Calculated properties

formula  symmetry  case  functional  remark  net spin moment [μB per atom]
MnTe  No. 194  ε_biax = -2% in the (0001) plane  HSE06  -  0.0
Mn2Mo3Pt2Ni3  No. 123  -  vdW-DF-cx  -  0.7
NbWCo10  No. 149  under an applied pressure of 4.5 GPa  r2SCAN  -  1.1
Na3CrCl6  No. 163  -  r2SCAN  -  0.3
Gd4SnPTe2  Imma  C2/m order with 46% unlike pairs  r2SCAN  -  3.6
Mn3SnGe2  P6/mmm  -  WC  -  0.9
Mn2FePtPd2  No. 99  -  WC  not the ground state  2.0
CrPd6Au2  No. 12  -  r2SCAN  not the ground state  0.4